DFT results

Compound	Case	Theory	Remark	E_b (>0 bound) vs. interstitial H at 4.9 Å in GaN, E_F = E_VBM(GaN) [eV]	E_b (positive = bound) vs. H_i at 4.9 Å depth in GaN, E_F = (E_V + E_C)/2 of GaN [eV]
Ge on Ga's site with added H near the interface of Si3N4 on the polar faces of GaN	3.2 Å into the GaN from interface 1, the Ga face, (0001), of GaN against Si3N4	HSE06 hybrid DFT	one site in one model; the passivant doesn't stay bonded at the defect; not checked against measurements	-0.54	-0.54